Computed values

With SevenNet-0+D3(BJ) (machine-learned potential), we obtain for ordered K0.5Na0.5F (No. 166) a volume of 15.5 Å^3/atom.